Computed values

zinc pertechnetate [P-3m1]
functional: rev-vdW-DF2
density: 3.67 g/cc
energy above the convex hull of competing phases: -79 meV/atom

ordered Ga0.75Al0.25N [Cm], silver-on-gallium substitution (AgGa)
functional: the study of a defect (r2SCAN, against HSE06's band edges, with one trapped carrier's self-interaction removed)
defect formation energy at mid-gap under the most favorable growth conditions: 5.36 eV

CdAlSbS [Pna21]
functional: r2SCAN
density: 4.52 g/cc
energy above the convex hull of competing phases: 33 meV/atom
atomization energy per atom: 3.11 eV per atom

KNa2GdI6 [R3]
functional: an estimate of Ce³⁺'s light (r2SCAN+U ΔSCF and a learned potential's force constants, scaled to measurement)
estimated photon energy of 5d → 4f emission from trivalent cerium: 3.11 eV